Formula	Case	Functional	Remark	Contribution of the assigned motion to the band [%]
α-cristobalite SiO2(101) with 4.9 single silanols per nm²	band of the skeletal bend at C bonded to three C and Ru (mixed with the skeletal bend at Ru bonded to five C and two O; the 4th highest in wavenumber of 4 such; one mode per cell) at the reacting site after the step O-H* + Ru(EtCp)(dmpd) → O-Ru(dmpd)* + EtCpH (dmpd = 2,4-dimethylpentadienyl), 1.6 nm² cell	r²SCAN+rVV10	the product may have lower forms	52
bare Ir(111)	band of the rock of GeH3 bonded to Ir (mixed with the bend of IrH bonded to 9 Ir; 2 modes per cell) at the reacting site after the step GeH4 → GeH3* + H*, 1.0 nm² cell	r²SCAN+rVV10	the product may have lower forms	75